crystal & space group & system & functional & volume per atom (PBE) [Å3/atom] & formation energy (DFT-PBE) [eV/atom] \\
\hline
Ba5Ta2O10 & C2 & compare: mixture & PBE & 16.87 & -2.888 \\
Heusler Cu2ZrAl & - & compare: elements & PBE & 15.26 & -0.367 \\
CsBaInTe3 & Cmcm & compare: mixture & PBE & 47.53 & -1.079 \\
CaNi4Ga2 & P4_2/mnm & compare: mixture & PBE & 14.51 & -0.359 \\